Simulation summary

formula, system, functional, remark, result
unsupported 6-cation-layer (010) slab cleaved from ferroelectric o-ZrO2 (Pca21), "c-polar, 2×1 surface cell (54 Å²), clean faces, 1 Al_Zr + 1 H_i, both at the outermost cation layer", r2SCAN+rVV10, this method missed its lab check, energy of segregation from the centre of the film (negative if exothermic) -1.208 eV per Al
single H atom on suspended graphene containing a double vacancy, -, RPBE-D3(0) on r2SCAN+rVV10 geometries, "r2SCAN+rVV10 missed the one such barrier measured; only between two bound sites, not for getting free; leaving the opening costs more; partly strain, at r2SCAN+rVV10's lattice constant; this method shows no barrier at that structure", through-sheet barrier measured from the most strongly bound site -0.03 eV
pristine Ir(111) slab, "band of the rock of CH3 bonded to Al and Ir (the lower in wavenumber of 2 such; one mode per cell) at the reacting site before the step Cl* + AlMe2* → AlMe2Cl (earlier: AlMe2Cl monomer dissociates at its bond to Cl), 1.0 nm² supercell", r2SCAN+rVV10, -, band composition (share of the assigned motion) 79 %
uncovered GaAs (110) crystal face, "etch step (*As)2(*AsH)GaBr → the surface without it + GaBr(g) (GaBr leaving; once the site has reacted with 1 HBr), 1.35 nm² supercell", HSE06-D3(BJ)//r2SCAN+rVV10, not checked against measurements; a spin crossing wasn't calculated; it's only for a move to another site; the saddle may be that of another motion, "overall reaction barrier, taken as the greatest climb from any state to a later one on the energy profile including desorption 3.11 eV"